- Th2Al5Pt (Amm2): MACE-MPA-0 (machine-learned potential) formation energy -0.60 eV per atom
- GaAl3Sb2As2 (Pm): DFT (LDA) longitudinal speed of sound in a polycrystal 5.003 km/s, transverse speed of sound in a polycrystal 2.841 km/s, elastic Debye temperature 321.0 K
- B2 CoSi: WC density of states within about 0.2 eV of the Fermi level 0.880 states/eV per atom, spin polarisation near the Fermi level -54.95 %, largest spin moment on one atom 0.498 μB
- Ga2Al2P3As (Pm), V_As^× defect (next to 4 Ga), 32-atom cell, from the pure elements: PET-OMAD-S (machine-learned potential) formation energy 2.81 eV
- LiBGeO4 (I-4), (100) surface, 6.8 Å film: DFT-PBE ionization potential 7.13 eV
- ordered GaSe0.5S0.5 (P63mc): r²SCAN+D3(BJ) volume 23.0 Å³ per atom
- ordered AlP0.6As0.4 (Imm2): DFT-PBE (remark: doubtful) mean electron effective mass 0.33 electron masses
- ordered Cd0.5Hg0.5Te(11-20) surface (P3m1), 9.2 Å film: DFT-HSE06 ionization potential 5.70 eV